Calculated properties

Er₃Si₅/InAlAs₂(001) metal-semiconductor junction by r²SCAN -> interfacial energy σ 0.21 J/m²
Yb/AlAs(001) metal-semiconductor junction by r²SCAN -> interfacial energy σ -1.61 J/m²